Computed values

- Mg5SeS4 in I4/mmm, (001) surface, ending in MgS over MgS, MgS and MgS and, on the other side, ending in MgSe over MgS: r²SCAN γ_avg 0.39 J/m², E_CBM − ESS (lowest unoccupied surface state) 0.15 eV, mean surface stress (fxx + fyy)/2 (tension positive) 1.5 N/m
- BaTe in Pm-3m, (100) surface, ending in half a plane of Te over Ba: r2SCAN+rVV10 computed electronic band gap of the surface 1.11 eV
- sodium iron double molybdate(102̄) surface in #15, top layer O, then O: r2SCAN+U outward displacement of the outermost O atoms relative to the slab centre -0.28 Å
- Mg2Sn3O8 in P63mc, (11-20) surface, ending in O over half a plane of Sn2O2 and Mg2SnO4: r²SCAN occupied surface-state energy relative to the VBM 0.16 eV, E_CBM − ESS (lowest unoccupied surface state) 0.38 eV, direction-averaged surface stress (tensile positive) 0.2 N/m
- KCuZrS₃ in #63, antisite Zr on the Cu sublattice, in the growth that favours it most: r2SCAN with HSE06 band edges charge-state +3 formation energy (EF at the VB maximum) -1.28 eV, charge-state +1 formation energy (EF at the VB maximum) 0.88 eV
- LaSb₃O₉ in #63, native O interstitial, in the growth that favours it most: r2SCAN with HSE06 band edges formation energy (EF = Eg/2) 2.94 eV
- Zr₆NiAl₂(101̄0) surface in #189, top layer Zr, then Al: r²SCAN work function φ 3.89 eV
- β-NaFeO2-type zinc germanium dinitride, substitutional Sm impurity at the Zn site: r2SCAN with HSE06 band edges (remark: 4f levels left out) (+/0) thermodynamic transition level above the valence band edge 3.22 eV, (+/0) thermodynamic transition level below the conduction band edge 0.03 eV